crystal & symmetry & theory & near-Fermi-level density of states (DOS, window half-width ≈ 0.2 eV) [states/eV per atom] \\
\hline
LaCu2GaGe & I4mm & DFT (LDA) & 0.372 \\
orthorhombic Ni5Sn intermetallic & Cmmm, No. 65 & DFT (LDA) & 1.334 \\